DFT results

ordered CdTe0.75Se0.25 (space group Pmm2), substitutional Li on the Cd site, 1b site (0, 0.5, 0.04); HSE06 hybrid DFT (remark: further charges may be stable); (0/-) charge transition level above the VBM: 0.04 eV; (0/-) charge transition level below the CBM: 1.35 eV
cadmium polonide (1 0 0) (space group F-43m), terminated by half a plane of Cd, with Po beneath; r2SCAN+rVV10; directionally averaged tensile surface stress: 0.3 N/m
Cu2CaP2 (1 0 1) (space group I4/mmm), terminated by half a plane of Ca, with Cu beneath; r2SCAN meta-GGA; surface energy σ: 0.92 J/m²
zincite (zinc oxide), defect pair of substitutional Mg on the Zn site and an O vacancy defect; PBE0; pair binding energy (isolated defects minus complex) for Mg(Zn)⁰ + Vac(O)²⁺ ⇌ (Mg(Zn)-Vac(O))²⁺: -0.20 eV; pair binding energy (isolated defects minus complex) for Mg(Zn)⁰ + Vac(O)⁰ ⇌ (Mg(Zn)-Vac(O))⁰: -0.45 eV